We ran a mean-field microkinetic model on RPBE//rev-vdW-DF2 (worse than guessing on published processes) on thermal ALD of Cu on Cu(111) from Cu(P(CH3)3)Cp, then chd (doses: 10 Pa for 2 s then 100 Pa for 10 s, with 5 s purges, chd: 1,3-cyclohexadiene) (remark: this model missed its lab check; the precursor already loosens a ligand as it lands; the model has no sink for the precursor's carbon, so any that stays limits growth; no growth of Cu; that may be false, as this functional puts deposition too far uphill) and found that its net Cu deposition per ALD cycle at 100 °C is 0.00 atoms/nm², its net Cu deposition per ALD cycle at 200 °C is 0.00 atoms/nm², its net Cu deposition per ALD cycle at 300 °C is 0.00 atoms/nm² and its net Cu deposition per ALD cycle at 400 °C is 0.00 atoms/nm².